Computed values

* CHOH on Ru(0001) precovered with C8H12 (1,5-cyclooctadiene) at 1.3 per nm², 1.59 nm² cell, cod: 1,5-cyclooctadiene: optB88-vdW//rev-vdW-DF2 (remark: the same calculation in rev-vdW-DF2 missed its lab check on clean surfaces; an adsorbed state may be short-lived; the clean surface's cell may differ in width) adsorption energy relative to that on the clean surface (positive = destabilized) 0.22 eV
* SiH2I adsorbed on Si-terminated Mo3Si(110) precovered with 3.7 PF3 per nm², 1.35 nm² cell: rev-vdW-DF2 (remark: this method missed its lab check on clean surfaces; an adsorbed state may be short-lived) adsorption energy relative to that on the clean surface (positive = destabilized) 0.34 eV
* Si2Cl6 on Ni/Si-terminated NiSi(111) + 0.6 iPr-dad/nm² precoverage, 1.54 nm² cell, iPr-dad: 1,4-diisopropyl-1,4-diazabutadiene: optB88-vdW//rev-vdW-DF2 (remark: the same calculation in rev-vdW-DF2 missed its lab check on clean surfaces; the clean surface's cell may differ in width) adsorption energy relative to that on the clean surface (positive = destabilized) -0.17 eV
* CoCp2 adsorbed on Co/Si-terminated CoSi(100) precovered with 10.2 H per nm², periodic surface cell of 1.56 square nanometres: r²SCAN+rVV10//rev-vdW-DF2 (remark: the same calculation in rev-vdW-DF2 missed its lab check on clean surfaces; the energy of spin polarization is rev-vdW-DF2's; includes a transfer of charge that depends on the cell, and is probably overstated; the slab's lower magnetic state isn't used; it binds differently on the clean surface) adsorption energy relative to that on the clean surface (positive = destabilized) 0.17 eV
* MoOCl3 adsorbed on Mo(110) precovered with 14.3 Al per nm², 1.12 nm² cell: RPBE//rev-vdW-DF2 (remark: the same calculation in rev-vdW-DF2 missed its lab check on clean surfaces; it may split as it lands; an adsorbed state may be short-lived) adsorption energy relative to that on the clean surface (positive = destabilized) 1.20 eV
* Al(N(CH3)2)3 adsorbed on Al-terminated RuAl(100) precovered with 5.0 Cl per nm², periodic surface cell of 1.61 square nanometres: rev-vdW-DF2 (remark: this method missed its lab check on clean surfaces; it binds differently on the clean surface) adsorption energy relative to that on the clean surface (positive = destabilized) -0.46 eV
* HI(ads) on Ir(111) (1.9 CH3C5H4/nm² preadsorbed), periodic surface cell of 1.61 square nanometres: rev-vdW-DF2 (remark: this method missed its lab check on clean surfaces; an adsorbed state may be short-lived; the clean surface was searched harder than the layer; the clean surface's cell may differ in width) adsorption energy relative to that on the clean surface (positive = destabilized) 0.23 eV
* Cu(dmap)2 adsorbed on Al-terminated θ-CuAl2(001) precovered with 10.9 O per nm², 1.83 nm² cell, dmap: 1-dimethylamino-2-propoxide: r²SCAN+rVV10//rev-vdW-DF2 (remark: the same calculation in rev-vdW-DF2 missed its lab check on clean surfaces; the surface itself rearranges; the layer rearranges into a higher form than its reference, and a lower one may exist; an adsorbed state may be short-lived; it may split as it lands; a bond is so stretched that an adsorbate may be little more than its pieces; the layer has a lower arrangement that the search missed; the clean surface was searched harder than the layer; it binds differently on the clean surface) adsorption energy relative to that on the clean surface (positive = destabilized) 1.17 eV
* AlCl3* on Al/Ir-terminated IrAl(110) precovered with 9.8 F*/nm², periodic surface cell of 1.02 square nanometres: RPBE//rev-vdW-DF2 (remark: the same calculation in rev-vdW-DF2 missed its lab check on clean surfaces; the surface itself rearranges; the layer rearranges into a lower form than its reference; an adsorbed state may be short-lived; it may split as it lands; the layer has a lower arrangement that the search missed; the search may have missed a lower arrangement of the layer; may include a further rebuilding of the surface; it binds differently on the clean surface) adsorption energy relative to that on the clean surface (positive = destabilized) 0.24 eV
* SiH3SiHSiH3 adsorbed on Si-terminated C54-TiSi2(111) precovered with 3.9 (Cp) per nm², periodic surface cell of 1.82 square nanometres: RPBE//rev-vdW-DF2 (remark: the same calculation in rev-vdW-DF2 missed its lab check on clean surfaces; the layer rearranges into a higher form than its reference, and a lower one may exist; the layer has a lower arrangement that the search missed; the clean surface's cell may differ in width) adsorption energy relative to that on the clean surface (positive = destabilized) 2.13 eV
* CH3C(C)NC adsorbed on Al/Co-terminated CoAl(110) precovered with 3.3 AlCl per nm², 0.91 nm² cell: optB88-vdW//rev-vdW-DF2 (remark: the same calculation in rev-vdW-DF2 missed its lab check on clean surfaces; the program warned about an electronic state) adsorption energy relative to that on the clean surface (positive = destabilized) -0.15 eV
* SiH2I/iPr-dad-covered CoSi2(111) (Si-terminated, 0.7 iPr-dad/nm²), 1.49 nm² cell, iPr-dad: 1,4-diisopropyl-1,4-diazabutadiene: RPBE//rev-vdW-DF2 (remark: the same calculation in rev-vdW-DF2 missed its lab check on clean surfaces; the clean surface's cell may differ in width) adsorption energy relative to that on the clean surface (positive = destabilized) -0.06 eV
* H2* on O-precovered Rh(211), 7.5 O nm⁻², periodic surface cell of 1.07 square nanometres: rev-vdW-DF2 (remark: this method missed its lab check on clean surfaces; it may split as it lands) adsorption energy relative to that on the clean surface (positive = destabilized) 0.25 eV
* NiCp(NO) adsorbed on Ni-terminated δ-Ni2Si(100) (axes b < a < c) precovered with 5.7 CH3 per nm², periodic surface cell of 1.05 square nanometres: rev-vdW-DF2 (remark: this method missed its lab check on clean surfaces; the layer rearranges into a higher form than its reference, and a lower one may exist; an adsorbate's ring lies on the surface, and has nearly left its metal; it binds differently on the clean surface) adsorption energy relative to that on the clean surface (positive = destabilized) 1.47 eV
* Al(C2H5)3 adsorbed on Al-terminated Al3Ta(110) precovered with 15.1 F per nm², 1.4 nm² cell: rev-vdW-DF2 (remark: this method missed its lab check on clean surfaces; the surface itself rearranges; an adsorbed state may be short-lived; it may split as it lands; the layer has a lower arrangement that the search missed; the search may have missed a lower arrangement of the layer; may include a further rebuilding of the surface; it binds differently on the clean surface) adsorption energy relative to that on the clean surface (positive = destabilized) 0.41 eV
* Al(CH3)2Cl* on Al/Sc-terminated Al3Sc(111) precovered with 7.7 Br*/nm², periodic surface cell of 1.16 square nanometres: optB88-vdW//rev-vdW-DF2 (remark: the same calculation in rev-vdW-DF2 missed its lab check on clean surfaces; an adsorbed state may be short-lived; it binds differently on the clean surface) adsorption energy relative to that on the clean surface (positive = destabilized) 0.85 eV
* SiHI2 adsorbed on Si-terminated tetragonal MoSi2(112) precovered with 3.6 (Cp) per nm², periodic surface cell of 1.65 square nanometres: optB88-vdW//rev-vdW-DF2 (remark: the same calculation in rev-vdW-DF2 missed its lab check on clean surfaces; the layer rearranges into a higher form than its reference, and a lower one may exist; an adsorbed state may be short-lived; the search may have missed a lower arrangement of the layer; the clean surface's cell may differ in width) adsorption energy relative to that on the clean surface (positive = destabilized) 1.24 eV
* adsorbed TiBr4 on the aluminum-terminated (110) surface of Al3Ti already bearing 5.7 C2H5 per square nanometer, periodic surface cell of 1.4 square nanometres: rev-vdW-DF2 (remark: this method missed its lab check on clean surfaces; the program warned about an electronic state; it binds differently on the clean surface) adsorption energy relative to that on the clean surface (positive = destabilized) 1.91 eV
* WOF4 adsorbed on Si-terminated tetragonal WSi2(112) precovered with 6.4 Cl per nm², 1.24 nm² cell: RPBE//rev-vdW-DF2 (remark: the same calculation in rev-vdW-DF2 missed its lab check on clean surfaces; the surface itself rearranges; the layer has a lower arrangement that the search missed; may include a further rebuilding of the surface; it binds differently on the clean surface) adsorption energy relative to that on the clean surface (positive = destabilized) 0.29 eV